With TASK, we obtain for a Ga vacancy with added 2 H near the interface of Al2O3 on GaN(0001) (3.4 Å into the GaN from interface 1, the Ga face, (0001), of GaN against Al2O3) (remark: one site in one model; includes a wider rearrangement of the stack; an unsure charge correction; the same calculation in HSE06 missed its lab check) a transition level above valence band of GaN (+5/+3) of 0.02 eV.

With HISS, we obtain for a Ga vacancy near the interface of SiO2 on the polar faces of GaN (3.9 Å into the GaN from interface 2, the N face, (000-1), of GaN against SiO2, at a site bonded to 4 N) (remark: one site in one model; a metastable level in HSE06; the defect moves or rebonds away from this site; not converged with the cell's size; the same calculation in HSE06 missed its lab check) a transition level above valence band of GaN (+2/+1) of 2.09 eV.